First-principles data

- amorphous Ge14Te67Se19: r2SCAN with HSE06's shift (remark: a learned potential made the glass) refractive index at 1550 nm 4.148
- a-In₂O₃–ZnO–SnO₂–MgO (35.1 mol% In₂O₃, 33.8 mol% ZnO, 17.6 mol% SnO₂, 13.5 mol% MgO): r2SCAN (remark: a learned potential made the glass) static dielectric constant 13.9
- amorphous Bi17Ti13Ga6Te64 oxide: r2SCAN+rVV10 (remark: a learned potential made the glass) density 5.923 g/cm³, Young's modulus 50.2 GPa, mean coordination of the cations 4.57, mean bond length 2.039 Å, formation energy -1.49 eV/atom
- a-Al₂O₃–HfO₂–SiO₂ (43.9 mol% Al₂O₃, 48.9 mol% HfO₂, 7.2 mol% SiO₂): r2SCAN+rVV10 (remark: a learned potential made the glass) density 5.732 g/cm³, Young's modulus 148 GPa, mean coordination of the cations 5.16, mean bond length 1.925 Å, formation energy -3.39 eV/atom
- a-SnO₂–SiO₂–WO₃ (68 mol% SnO₂, 19 mol% SiO₂, 13 mol% WO₃): r2SCAN (remark: a learned potential made the glass) static dielectric constant 11.7
- amorphous Ge40Ga12Se48: r2SCAN+D3 (remark: a learned potential made the glass) calculated gap without tail states 1.47 eV
- a-Y₀.₈₃Si₀.₁₇O₀.₇₄N₀.₅₆: r2SCAN+rVV10 (remark: a learned potential made the glass) density 4.888 g/cm³, Young's modulus 120 GPa, mean coordination of the cations 5.46, mean bond length 2.251 Å, formation energy -2.77 eV/atom
- amorphous In61Al39 oxide: r2SCAN (remark: a learned potential made the glass) static dielectric constant 13.1